Computed values

When fcc elemental lithium is calculated with RPBE + Boltzmann transport, the ρ$_{ph}$(295 K) is 9.08 μΩ-cm, the ρ$_{ph}$(373 K) is 11.7 μΩ-cm and the ρ$_{ph}$(673 K) is 21.1 μΩ-cm.

When gold at the Σ9 (114)[1-10] symmetric tilt grain boundary in bcc molybdenum (area per solute atom of 0.84 nm²) is calculated with RPBE (remark: the same calculation in r2SCAN missed its lab check), the E$_{seg}$,min (from a bulk Mo substitutional site, negative if bound) is -1.30 eV.

When an Al atom (bonded to H and 2 C, and to O of the surface) of intact adsorbed AlHMe2 on OH-terminated α-cristobalite SiO$_{2}$(101) bearing 4.9 single Si–OH groups per square nanometer (adsorption density 0.61 nm⁻²) is calculated with r2SCAN ΔSCF on r2SCAN+rVV10 geometries (remark: its lab check passed, but had no case like this; its calibration, in a metal, may not carry over), the Al 2p3/2 core-electron binding energy (CEBE) from the adsorbate-free substrate's vacuum level on a scale anchored to one measured line is 78.68 eV.

We ran binary-encounter-Bethe (BEB) theory on Hartree-Fock orbitals with an ωB97M-V threshold on gaseous SnCl(NH2)3 (name: triamidochlorotin) (remark: not checked against measurements) and found that its σ$_{max}$ (total electron-impact ionization) is 14.1 Å² and its electron energy at the ionization cross section maximum is 74 eV.

When the removal of one surface atom as CO2(g) on 4H-SiC(0001), with one H on each top Si atom, after adsorbing 2.0 O per nm² (surface area of 0.98 nm² per cell) is calculated with RPBE//r2SCAN+rVV10 (remark: not checked against measurements; a rebuilt layer, which a real surface needn't reach; an upper bound; on the hexagonally stacked one of this polytype's two terraces), the removal energy of the most easily removed site found, with surface species providing any ligands is 5.70 eV.

When one Cl atom captured by the Sc monovacancy in Al$_{3}$Sc (scandium trialuminide) [No. 221] is calculated with r2SCAN+rVV10 on rescaled r2SCAN geometries (remark: not checked against measurements), the log₁₀ c$_{v}$ for 50% Cl trapping at 100 °C (c$_{v}$ in vacancies per host atom) is -35.0, the log₁₀ c$_{v}$ for 50% Cl trapping at 400 °C (c$_{v}$ in vacancies per host atom) is -19.2 and the log₁₀ c$_{v}$ for 50% Cl trapping at 800 °C (c$_{v}$ in vacancies per host atom) is -11.9.

We ran DFT-r2SCAN on the Li-vacancy pair (LiZn–VIn) in InGaZnO$_{4}$ (indium gallium zinc oxide) [No. 10] (cation-ordered model, 6-fold O-coordinated In site, mean neighbour distance 2.19 Å, spin moment 2 μB at charge 0 and 1 μB at charge -1) (remark: the same atoms are lower as another defect; from an extrapolated curve; such barriers missed their lab check, and real ones can be far lower) and found that its nonradiative electron capture barrier in the Marcus approximation, charge state 0 before capture is 0.55 eV, its classical h⁺ capture barrier (CCD curve crossing, q$_{initial}$ = -1) is 0.02 eV and its nonradiative hole capture barrier in the Marcus approximation, charge state -1 before capture is 0.03 eV.

When one NH3 molecule in 7 at.% F-doped silica glass (SiOF) modeled as Si$_{36}$F$_{8}$O$_{68}$ (at one supercell's bottleneck, with a closest H–O contact of 2.19 Å and its centre 2.26 Å from the nearest atom of the empty host) is calculated with PBE0-D3(BJ) on r2SCAN+rVV10 geometries (remark: not checked against measurements; the glass is a bond-switching model; a lower path may be missing), the permeation barrier (highest point on the lowest-barrier path through the glass, relative to the free gas) is 0.28 eV and the diffusion activation energy E$_{D}$ (maximum along the most favourable pathway through the glass, measured from the most stable site) is 0.72 eV.

We ran DFT-HSE06 on Mg on the Sn site (MgSn) in cassiterite (tin(IV) oxide) (charge 0, spin 1, about C2v symmetry, nucleus: Sn with 6 O at 2.01 to 2.15 Å, 2.15 Å from the atom with the most spin, mean of 2 alike) and found that its Voronoi spin population of the atom is -0.006 electrons, its s contribution to the site's PAW-sphere spin magnetisation is -0.004 electrons, its l = 1 component of the spin population in the atom's PAW sphere is -0.007 electrons, its d-projected spin magnetization within the atom's PAW sphere is -0.002 electrons and its atomic f spin population ρ$_{f}$ (PAW sphere) is 0.001 electrons.

We ran r2SCAN+rVV10 on initially bare Cu(111), after adsorbing 6.1 I per nm² (0.66 nm² cell) (remark: this method missed its lab check on level shifts) and found that its work function Φ is 4.72 eV and its work function change upon surface modification is -0.23 eV.

When an individual CO$_{2}$ molecule on an unsupported, one-atom-thick h-BN membrane perforated by removing one six-atom ring, with each of the 6 rim atoms bonded to one hydrogen atom (physisorbed) is calculated with HSE06-D3(BJ) on r2SCAN+rVV10 geometries (remark: the molecule can also react with the sheet), the calculated Γ-point band gap (72-atom sheet supercell) is 5.58 eV.

When butylphosphonic acid adsorbed on bare Ru(0001) (1.01 nm² cell) is calculated with r2SCAN+rVV10, the nearest-neighbor distance from the molecule's O to surface Ru is 2.14 Å and the net Bader charge on the adsorbed molecule is -0.06 e.

We ran ωB97M-V//ωB97X-D3(BJ) on gaseous Ir(CNMe) (name: (methyl isocyanide)iridium) (remark: not checked against measurements) and found that its vertical ionization energy is 7.25 eV and its IP_ad is 7.14 eV.

We ran DFT-PBEsol on the band of the antisymmetric deformation of CH3 bonded to Si (6 modes per cell) at the reacting site after the step SiMe3Cl → SiMe3* + Cl* on clean p(2×2)-reconstructed Si(100) surface with asymmetric dimers (in-plane cell area of 1.2 nm²) (remark: not checked against measurements; the product may have lower forms) and found that its infrared intensity I$_{⊥}$ (per cell, field perpendicular to the surface plane) is 3.5 km/mol.

When Ru(CO)$_{5}$ on Al-terminated RuAl(100) is calculated with detailed balance with unit sticking on optB88-vdW//rev-vdW-DF2 (remark: the same calculation in rev-vdW-DF2 missed its lab check on binding energies), the log10 of the rate constant for desorption in s⁻¹ at 200 °C is -3.0, the log10 of the rate constant for desorption in s⁻¹ at 300 °C is 1.0 and the log10 of the rate constant for desorption in s⁻¹ at 400 °C is 3.7.

When an O atom (bonded to 3 Zn; 3.94 Å from the defect) at interstitial H (charge +1; as a hydroxyl; nearest metals In at 2.5 Å, Ga at 2.7 Å, In at 2.7 Å, In at 2.9 Å and Ga at 2.9 Å) in amorphous phase of In-Ga-Zn-O with 2:1:2 cation stoichiometry is calculated with DFT-r2SCAN (remark: such values missed their lab check; a learned potential made the glass), the ¹⁷O NMR quadrupolar coupling parameter C_Q is 3.72 MHz and the electric field gradient asymmetry parameter is 0.43.

When the vacancy-H pair ($\mathrm{Va_{O}}$–$\mathrm{H_{i}}$) in Cu$_{2}$O (red copper oxide) [No. 224] (charge +1, D2d but nearly Td symmetry, local vibrational mode: the 2nd highest of 2) is calculated with DFT-r2SCAN (remark: the H fills the vacancy), the harm. freq. is 1238 cm-1, the vibrational wavenumber in the harmonic approximation using a cell with 72 sites and a single k point is 1245 cm-1 and the harmonic frequency with the defect's H replaced by D is 883 cm-1.

We ran DFT-r2SCAN on wurtzite-structure AlN with an overall cation-site Sc fraction of 41.7% and the dopants filling adjacent cation layers along c in turn (relaxed lattice, Al$_{28}$Sc$_{20}$N$_{48}$ simulation cell) (remark: the same calculation in HSE06 missed its lab check) and found that its calculated band gap (counting any defect levels) is 3.7 eV.

We ran LDA on PBEsol geometries on randomly distributed Al_Ru substitutional defects in Ru$_{2}$Al$_{3}$ [No. 139] (concentration 15% on the ruthenium sublattice, 6.0 per 100 sites overall) and found that its g(E$_{F}$), electronic density of states per atom at the Fermi level is 0.30 states/(eV atom).

When [Ir(H$_{2}$O)$_{6}$]³⁺(aq) + NO$_{3}$⁻(aq) ⇌ [Ir(NO$_{3}$)(H$_{2}$O)$_{5}$]²⁺(aq) + H$_{2}$O (ligand, in any protonation state: nitrate) is calculated with ωB97M-V/SMD//B3LYP-D4 with 12 explicit outer waters plus a DLPNO-CCSD(T) correction found without them (remark: the same calculation in ωB97M-V/SMD missed its lab check; the method's mean absolute error on like measurements is 2.3 log units), the log10 of the complex formation constant at 25 °C is 1.8.

When a hexagonal wurtzite AlN(0001) slab between the N-terminated (111) surfaces of two NbN electrodes shorted together (film: 8 cation layers, single domain, electrodes: cubic (B1) NbN strained to film, interfaces: abrupt) is calculated with PBEsol in Quantum ESPRESSO on r2SCAN+rVV10 geometries (remark: the same calculation in HSE06 missed its lab check; an electrode reconstructed), the E$_{C}$ − E$_{F}$ at the interface that the polarisation points away from is 3.63 eV, the E$_{C}$ − E$_{F}$ at the interface that the polarisation points towards is 2.79 eV, the depth of the valence-band maximum below the electrode Fermi level (P away from the interface) is 0.54 eV and the hole barrier Φ$_{h}$ at the interface with positive bound polarization charge is 1.38 eV.

We ran r2SCAN+rVV10 on (0001)-oriented wurtzite Al$_{0.67}$Sc$_{0.33}$N between shorted (111)-oriented aluminum electrodes (10-cation-layer monodomain film, minority cations ordered in zigzag chains, sharp interfaces, fcc Al electrodes strained to the film lattice, layer index increasing in the direction of the polarization) (remark: not checked against measurements; an electrode reconstructed) and found that its avg. cation Bader charge, cation plane no. 1 is 2.22 e, its avg. cation Bader charge, cation plane no. 2 is 2.23 e, its avg. cation Bader charge, cation plane no. 3 is 2.22 e, its avg. cation Bader charge, cation plane no. 4 is 2.23 e, its avg. cation Bader charge, cation plane no. 5 is 2.23 e and its avg. cation Bader charge, cation plane no. 6 is 2.23 e.

When the gas-phase dissociation Ru(allyl)I(CO)3⁺ → Ru(allyl)I(CO)2 + CO⁺ is calculated with ωB97M-V//ωB97X-D3(BJ) (remark: not checked against measurements), the fragmentation energy at 0 K is 7.63 eV.

When the etch reaction AlF3(s) + 3 CH4(g) → Al(CH3)3(g) + 3 HF(g) of AlF$_{3}$(s) [R-3c] is calculated with RPBE//r2SCAN+rVV10 (remark: only r2SCAN+rVV10 has a lab check's verdict), the overall reaction energy per atom removed is 7.42 eV.